Computed values

Crystal	Space group	Case	Method	Remark	Heat of formation [eV atom⁻¹]	measured
cubic ScAlO3	Pm-3m	-	r²SCAN	-	-3.21	-
CdHgZn2Se2Te2	Pm	1 + 1 superlattice	r²SCAN	doubtful: it includes the strain energy of another functional's geometry	-0.55	-
cubic HfO2	Fm-3m	-	PBE	doubtful: it includes the strain energy of another functional's geometry	-3.54	HfO2 (monoclinic, P21/c): formation enthalpy -1144.7 kJ/mol (298 K)
tetragonal MgGeAsP	P-4	(2+2) SL	MACE-MPA-0 (machine-learned potential)	-	-0.29	-
In3GaTeSeS2	P3m1	3 + 3 superlattice	optB86b-vdW	doubtful: it includes the strain energy of another functional's geometry	-0.48	-
tetragonal Li2InAs	P4/mmm	-	PBEsol	-	-0.38	-
orthorhombic HfZrN	Cmmm	(1+1) SL	LDA	doubtful: it includes the strain energy of another functional's geometry	-1.54	-
trigonal SbAlNAs	P3m1	-	PBE	-	0.07	-